Calculated properties

Compound, Space group, Theory, Result
Li2LaYTe4, P2/m, r²SCAN+rVV10 shifted to the HSE06 gap, computed onset above band gap 1.01 eV; onset of direct absorption at 10 per μm 2.68 eV; direct absorption at 589 nm 0.064 per μm; efficiency of an ideal solar cell 0.5 μm thick by direct absorption 7.5 %
Sc3PdCu2, P-3m1, r2SCAN, shear modulus 40.5 GPa; Young's modulus 108 GPa; Poisson ratio 0.33; density 5.90 g/cm³; hydrostatic bulk modulus 104 GPa; universal anisotropy index 0.08
Hf3NiRh2Ga2Al, Amm2, r2SCAN, states at the Fermi level 0.53 per eV per atom
Th2CH2, P-3m1, r2SCAN, mean Bader basin volume (Th) 22.8 Å³; mean Bader basin volume (C) 17.3 Å³; mean Bader basin volume (H) 8.3 Å³
Mg4P6N12Se, I-43m, r2SCAN, "electrons per atom (filled shells, P 3p) 1.4; band centre from the valence band top (filled shells, P 3p) -6.48 eV; electrons per atom (filled shells, N 2p) 4.6; band centre from the valence band top (filled shells, N 2p) -3.08 eV; electrons per atom (filled shells, Se 4p) 5.4; band centre from the valence band top (filled shells, Se 4p) -0.67 eV"
Zr3MnRh2, P4/mmm, r2SCAN, volume 18.0 Å³ per atom
Nb2Ni3Ru3, Pmmm, r2SCAN, "electrons per atom (filled shells, Nb 4d) 4.2; band centre from the Fermi level (filled shells, Nb 4d) -3.21 eV; electrons per atom (filled shells, Ni 3d) 8.8; band centre from the Fermi level (filled shells, Ni 3d) -2.15 eV; electrons per atom (filled shells, Ru 4d) 7.3; band centre from the Fermi level (filled shells, Ru 4d) -2.84 eV"
La4SnPSe2, P2/m, r²SCAN+rVV10, states at the Fermi level 0.32 per eV per atom